When the band of the O-H stretch of OH bonded to Sn (one mode per cell) at the reacting site after the step Sn-O-H* + HfCl4 → Sn-O-HfCl3* + HCl (earlier: SnCl4 binds at O-H and loses Cl as HCl, then H2O replaces the grafted group's Cl with OH, releasing HCl (three times)) on (101)-oriented alpha-cristobalite SiO2 with 4.9 Q3 Si-OH surface sites per nm² (1.6 nm² cell) is calculated with rev-vdW-DF2 (remark: not checked against measurements; the product may have lower forms), the IR band intensity per simulation cell (electric field along the surface normal) is 4.2 km/mol.